Calculated properties

| Compound | System | Method | Remark | Segregation energy from substitutional solution in bulk gold (negative when the solute is bound) [eV] |
|---|---|---|---|---|
| F at the Σ5 symmetric tilt grain boundary on the (310) plane with [001] tilt axis in fcc Au | most compressed Au substitutional site, solute coverage 1/0.54 nm⁻² | DFT (r2SCAN) | this method missed its lab check | -0.12 |